First-principles data

1. silicon-I, arsenic–platinum defect pair (As$_{\mathrm{Si}}$–Pt$_{\mathrm{Si}}$), charge 0, spin 1/2, about Cs symmetry, nucleus: As with 3 Si at 2.37 to 2.38 Å and 1 Pt at 2.43 Å, part of the defect, 2.43 Å from the atom with the most spin: HSE06 ⁷⁵As nuclear quadrupole coupling constant -111 MHz, asymmetry parameter η 0.01, local spin population from Voronoi analysis 0.015 electrons, s-orbital spin population in the atom's PAW sphere -0.002 electrons, l = 1 component of the spin population in the atom's PAW sphere -0.006 electrons, d contribution to the site's PAW-sphere spin magnetisation 0.005 electrons
2. cubic gallium arsenide, vacancy–hydrogen defect pair (V$_{\mathrm{As}}$–H$_{\mathrm{i}}$), charge -1, spin 1/2, about C1 symmetry, nucleus: As with 4 Ga at 2.44 to 2.49 Å, 2.49 Å from the atom with the most spin: r2SCAN on HSE06 geometries (remark: this charge is never the stable one) ⁷⁵As nuclear quadrupole coupling constant -20.9 MHz, local spin population from Voronoi analysis 0.077 electrons
3. α-quartz silica, arsenic–arsenic defect pair (As$_{\mathrm{Si}}$–As$_{\mathrm{Si}}$), charge +1, spin 1/2, about C1 symmetry, nucleus: As with 4 O at 1.71 to 2.00 Å, part of the defect and with the most spin: DD-PBE0 on HSE06 geometries (remark: this charge is never the stable one) ⁷⁵As nuclear quadrupole coupling constant -109 MHz, local spin population from Voronoi analysis 0.389 electrons